First-principles data

NiInPuO<sub>6</sub> [P-31c] | r2SCAN+U | volume 12.2 Å³/atom
Rh4Cu3 [I4/mmm] | DFT (r2SCAN) | absorption of a small sphere in water (400 to 700 nm) 9.9 μm²/μm³ | absorption of a small sphere in water (700 to 1350 nm) 2.4 μm²/μm³
Ti<sub>5</sub>Mn<sub>4</sub>In [P4/mmm] | r2SCAN+SOC | spin magnetisation 0.17 T
C<sub>26</sub>H<sub>20</sub>B<sub>2</sub>F<sub>8</sub>N<sub>8</sub>Pd [P-1] | hybrid DFT (HSE06) | calculated least direct gap 3.69 eV | calculated band gap with spin-orbit coupling 3.61 eV
Hf<sub>3</sub>Ni<sub>2</sub>Rh<sub>2</sub>As<sub>4</sub> [Pm] | DFT (r2SCAN) | states at the Fermi level 0.55 per eV per atom
BaZn<sub>2</sub>O<sub>3</sub> [Immm] | DFT (r2SCAN) | elastic constant (C11) 183 GPa | elastic constant (C12) 115 GPa | elastic constant (C13) 75.8 GPa | elastic constant (C22) 179 GPa | elastic constant (C23) 87.7 GPa | elastic constant (C33) 234 GPa
C<sub>16</sub>H<sub>20</sub>NiO<sub>10</sub> [P-1] | r2SCAN+rVV10 | site moments (Ni) 1.69 μB
BaAl<sub>4</sub>O<sub>7</sub> [Pnma] | DFT (r2SCAN) | energy above hull 17 meV/atom | cohesive energy 6.33 eV/atom | density 3.63 g/cm³
CuWO4 [P21/c] | r2SCAN+U | net magnetic moment 0.00 μB/atom
BaY<sub>2</sub>Ag<sub>3</sub> [P4/mmm] | DFT (r2SCAN) | width of hyperbolic range 0.00 eV | mean interband ε2 from 800 to 2500 nm 28
Y<sub>3</sub>Co<sub>2</sub>Al<sub>5</sub> [P4/mbm] | DFT (r2SCAN) | states at the Fermi level 0.58 per eV per atom
Rb2NiPt2Se4 [Fmmm] | r2SCAN+SOC | valence spin splitting 0.00 meV | valence spin splitting coefficient α 0.00 eV Å | conduction spin splitting 0.00 meV | conduction spin splitting coefficient α 0.00 eV Å